Calculated properties

Formula & Space group & System & Theory & Result \\
\hline
CaCu2SiP & I4mm & - & DFT-HSE06 & density of states within about 0.2 eV of the Fermi energy 0.161 states/eV per atom; Hill-averaged shear modulus GH 66.97 GPa; Hill Young's modulus EH 162.0 GPa; c11 174.7 GPa; c12 41.22 GPa; c13 52.34 GPa \\
Fe4Al3 & I4/mmm & +4.5% uniaxial strain along [001], other dimensions held & DFT-r2SCAN & density of states within about 0.2 eV of the Fermi energy 0.486 states/eV per atom; spin polarization P close to the Fermi level -30.05 %; maximum local spin moment 2.702 μ_B; strain energy Es 13.76 meV atom⁻¹; applied uniaxial stress (σ > 0 for tension) 7.284 GPa \\
MgScPt & I4mm & in the MgScNi lattice & WC & density of states within about 0.2 eV of the Fermi energy 0.618 states/eV per atom; mean Fermi velocity ⟨vF⟩ 4.701 10⁵ m/s \\
PdNi3Si4 & Amm2 & +1% biaxial strain in the (100) plane & r2SCAN+rVV10 & density of states within about 0.2 eV of the Fermi energy 0.259 states/eV per atom; strain energy Es 1.742 meV atom⁻¹; mean in-plane stress (negative in compression) 2.053 GPa \\
Hf4ZnGaO2 & P-6m2 & - & DFT-PBEsol & density of states within about 0.2 eV of the Fermi energy 0.641 states/eV per atom; Hill-averaged shear modulus GH 59.11 GPa; Hill Young's modulus EH 157.1 GPa; c11 218.2 GPa; c12 98.34 GPa; c13 132.8 GPa \\
Ti2ZrZn & P4mm & - & DFT-PBEsol & density of states within about 0.2 eV of the Fermi energy 1.046 states/eV per atom; mean Fermi velocity ⟨vF⟩ 2.479 10⁵ m/s; Hill-averaged shear modulus GH 42.96 GPa; Hill Young's modulus EH 114.5 GPa; c11 168.6 GPa; c12 65.53 GPa \\
MgRhGa & P-62m & - & DFT-PBEsol & density of states within about 0.2 eV of the Fermi energy 0.372 states/eV per atom \\
Nb4B2SnSe & P-6m2 & on the lattice of Nb4B2SnS & DFT-r2SCAN & density of states within about 0.2 eV of the Fermi energy 0.346 states/eV per atom \\